DFT results

[r²SCAN] Y₄SiSbTe₂ (P2/m), neutral silicon on the tellurium site (site 1 of 2), cell size N_atoms = 32: mean density of states in a window of roughly ±0.4 eV centred on E_F = 0.202 states/eV per atom